DFT results

Pb6ZnSe7 [R-3m]; GFN1-xTB (tight binding); shear modulus (Hill average) 15.44 GPa; Young's modulus (Hill average) 43.16 GPa; elastic constant C11 95.48 GPa; elastic constant C12 60.60 GPa; elastic constant C13 58.02 GPa; elastic constant C33 92.28 GPa
Cu3Au-type TiPt3, (001)-plane biaxial strain: +1.2%; AM05; density of states within about 0.2 eV of the Fermi level 0.391 states/eV per atom; mean Fermi velocity 2.706 10⁵ m/s; energy relative to the unstrained cell 4.434 meV/atom; mean in-plane stress, positive in tension 3.941 GPa
Sn2GePb5 [Pmm2, No. 25], +3% biaxial strain in (001), no Poisson relaxation; DFT (PBE); density of states within about 0.2 eV of the Fermi level 0.260 states/eV per atom; energy relative to the unstrained cell 13.55 meV/atom; mean in-plane stress, positive in tension 1.685 GPa
wurtzite cadmium(II) telluride, (0001)-plane biaxial strain: +2%; r²SCAN+rVV10; mean electron mass 0.08 electron masses [measured: unstrained CdTe (F-43m): electron mass 0.11 m_e (298 K)]
HfZr2TiO8 [C222, No. 21]; MACE-MPA-0 (machine-learned potential); volume 14.0 Å³ per atom
NiWO4 [P2/c], no spin; r2SCAN meta-GGA; energy relative to the ferromagnetic start 1342 meV per Ni atom
tantalum dioxide fluoride (TaO2F) [P4/mmm, No. 123], -3.6% axial strain in the [001] direction; DFT (PBE); volume 15.0 Å³ per atom
BaPbZr2O6 [Pmm2, No. 25], (010)-plane biaxial strain: -3%; DFT (PBE); longest distance from Ba to its first shell of neighbours 3.152 Å; strain normal to the (010) plane 2.043 %